Computed values

OsIrSiP7 (space group P21); DD-r2SCANH with spin-orbit coupling; DD-r²SCANH Eg(min. direct) − Eg(fundamental) 0.04 eV